Calculated properties

We ran HSE06 on trigonal Pb₂GeSn (space group P3m1) ((0001) plane strained biaxially by -1.6%) (remark: doubtful) and found that its strain energy is 4.958 meV atom⁻¹.

We ran r2SCAN on cubic YPtSb (space group F4̄3m) (uniaxially strained by -1.5% along [111]) and found that its strain energy is 2.369 meV atom⁻¹ and its applied uniaxial stress (σ > 0 for tension) is -2.140 GPa.

We ran r2SCAN on monoclinic W₂AlGaS₈ (space group Cm) ([010]–[100] shear strain: +6.75%) and found that its strain energy is 10.13 meV atom⁻¹ and its shear stress is 2.423 GPa.

We ran EAM (force field) on tetragonal CoPt₄Ni (space group P4/mmm) (uniaxially strained by +2.25% along [100]) and found that its strain energy is 3.726 meV atom⁻¹ and its applied uniaxial stress (σ > 0 for tension) is 3.801 GPa.

We ran PBEsol on CaAgRhH6 (space group F-43m) (-0.75% uniaxial strain along [001]) and found that its strain energy is 0.119 meV atom⁻¹ and its applied uniaxial stress (σ > 0 for tension) is -0.556 GPa.

We ran r2SCAN+D3(BJ) on cinnabar-type HgSe (space group P3₂21) ((112̄0) plane strained biaxially by +1.5%) and found that its strain energy is 1.776 meV atom⁻¹ and its average of the two in-plane principal stresses (tension taken as positive) is 0.694 GPa.

When rhombohedral Sn₅SSe₃Te (space group R3m) (uniaxially strained by +0.75% along [0001]) is calculated with PBEsol, the strain energy is 0.200 meV atom⁻¹ and the applied uniaxial stress (σ > 0 for tension) is 0.343 GPa.

When cubic InN ((001) plane strained biaxially by +1.6%) is calculated with PBEsol, the strain energy is 2.824 meV atom⁻¹ and the average of the two in-plane principal stresses (tension taken as positive) is 1.954 GPa.

When tetragonal CsRbCaH₄ (space group I4mm) ([100]–[001] shear strain: +4.5%) is calculated with r2SCAN, the strain energy is 1.114 meV atom⁻¹ and the shear stress is 0.355 GPa.

When tetragonal Al₂GeSe (space group I4̄2d) (under biaxial strain of +3% in the (001) plane, other dimensions fixed) is calculated with PBEsol, the strain energy is 16.68 meV atom⁻¹ and the average of the two in-plane principal stresses (tension taken as positive) is 3.538 GPa.

We ran PBEsol on Na2ThAs2 (space group P-3m1) (-1.2% biaxial strain in the (11-20) plane) and found that its strain energy is 2.073 meV atom⁻¹ and its average of the two in-plane principal stresses (tension taken as positive) is -1.092 GPa.

When orthorhombic Li₂CdGeSe₂Te₂ (space group Fmm2) (under biaxial strain of +2% in the (010) plane, other dimensions fixed) is calculated with PET-OMat-S+D3(BJ) (machine-learned potential), the strain energy is 4.755 meV atom⁻¹ and the average of the two in-plane principal stresses (tension taken as positive) is 1.352 GPa.

We ran MACE-MPA-0 (machine-learned potential) on 3C-AlN (uniaxially strained by -1% along [111]) and found that its strain energy is 1.325 meV atom⁻¹ and its applied uniaxial stress (σ > 0 for tension) is -3.993 GPa.

When monoclinic La₃NOS₂ (space group C2/m) ([100]–[010] shear strain: +2.25%) is calculated with SevenNet-l3i5+D3(BJ) (machine-learned potential), the strain energy is 1.128 meV atom⁻¹ and the shear stress is 0.741 GPa.

When rhombohedral YScIn₂N₄ (space group R3̄m) (uniaxially strained by +1.6% along [0001]) is calculated with r2SCAN, the strain energy is 2.984 meV atom⁻¹ and the applied uniaxial stress (σ > 0 for tension) is 4.934 GPa.

We ran TM on tetragonal KGaSnS₄ (space group I4̄) (under biaxial strain of +1.5% in the (001) plane, other dimensions fixed) and found that its strain energy is 1.721 meV atom⁻¹ and its average of the two in-plane principal stresses (tension taken as positive) is 0.826 GPa.

We ran PBEsol+D3(BJ) on montroydite (HgO) (space group Pnma) (+2% biaxial strain in the (001) plane) (remark: doubtful: it relaxed to a cell whose proportions differ from the given one's by over 8%) and found that its strain energy is 3.527 meV atom⁻¹ and its average of the two in-plane principal stresses (tension taken as positive) is 2.001 GPa.

When orthorhombic WMoIrCo (space group Pmmm) (under biaxial strain of +2.4% in the (001) plane, other dimensions fixed) is calculated with PET-OMat-S (machine-learned potential), the strain energy is 28.94 meV atom⁻¹ and the average of the two in-plane principal stresses (tension taken as positive) is 13.05 GPa.

When rhombohedral Sc₂SeTe₂ (space group R3̄m) ([11̄00]–[112̄0] shear strain: +0.75%) is calculated with rVV10, the strain energy is 0.147 meV atom⁻¹ and the shear stress is 0.222 GPa.

When orthorhombic Mg₃ZnO₄ (space group Cmmm) ((001) plane strained biaxially by +2%) is calculated with rigid-ion Morse (force field), the strain energy is 7.893 meV atom⁻¹ and the average of the two in-plane principal stresses (tension taken as positive) is 6.537 GPa.

When tetragonal Li₂CdSiSe₄ (space group I4̄) (uniaxially strained by -0.8% along [100]) is calculated with PET-OMat-S (machine-learned potential), the strain energy is 0.157 meV atom⁻¹ and the applied uniaxial stress (σ > 0 for tension) is -0.247 GPa.

We ran r2SCAN on full-Heusler TaFe₂Al ((110) plane strained biaxially by +0.8%) and found that its strain energy is 2.425 meV atom⁻¹ and its average of the two in-plane principal stresses (tension taken as positive) is 3.926 GPa.

We ran r2SCAN+D3(BJ) on monoclinic HSbS₂ (space group C2/m) ((010) plane strained biaxially by +2.4%) and found that its strain energy is 2.757 meV atom⁻¹ and its average of the two in-plane principal stresses (tension taken as positive) is 0.800 GPa.

When trigonal BaSi2 (space group P-3m1) (-1.5% biaxial strain in the (10-10) plane) is calculated with SevenNet-0 (machine-learned potential), the strain energy is 0.853 meV atom⁻¹ and the average of the two in-plane principal stresses (tension taken as positive) is -0.328 GPa.

When tetragonal KNbO₃ (uniaxially strained by +2% along [001]) is calculated with PBEsol, the strain energy is 1.682 meV atom⁻¹ and the applied uniaxial stress (σ > 0 for tension) is 1.885 GPa.

When tetragonal TiPd₂ (space group I4/mmm) (uniaxially strained by -2% along [001]) is calculated with PET-MAD-S 1.6 (machine-learned potential), the strain energy is 2.956 meV atom⁻¹ and the applied uniaxial stress (σ > 0 for tension) is -3.183 GPa.

When TiPd7 (space group Fm-3m) (+1.5% biaxial strain in the (001) plane) is calculated with GFN1-xTB (tight binding), the strain energy is 2.407 meV atom⁻¹ and the average of the two in-plane principal stresses (tension taken as positive) is 1.657 GPa.

We ran r2SCAN+rVV10+SOC on monoclinic Na₂LaBiTeS₃ (space group Pm) (uniaxially strained by -0.5% along [001]) and found that its strain energy is 0.114 meV atom⁻¹ and its applied uniaxial stress (σ > 0 for tension) is -0.278 GPa.

We ran MACE-MPA-0 (machine-learned potential) on AgSc2AsSe2 (space group I-4m2) (+3% uniaxial strain along [100]) and found that its strain energy is 2.248 meV atom⁻¹ and its applied uniaxial stress (σ > 0 for tension) is 0.809 GPa.

When cubic TiCrNiAl (space group F4̄3m) (uniaxially strained by -2.4% along [001]) is calculated with MACE-MPA-0 (machine-learned potential), the strain energy is 4.178 meV atom⁻¹ and the applied uniaxial stress (σ > 0 for tension) is -4.381 GPa.

We ran rVV10 on monoclinic Hf₂PtSe₃Te₃ (space group Cm) (-3% [010] uniaxial strain, lateral dimensions fixed) and found that its strain energy is 8.228 meV atom⁻¹ and its applied uniaxial stress (σ > 0 for tension) is -3.259 GPa.

We ran PBEsol on Mg2Si (space group Fm-3m) (+2.4% uniaxial strain along [001]) and found that its strain energy is 4.088 meV atom⁻¹ and its applied uniaxial stress (σ > 0 for tension) is 2.587 GPa.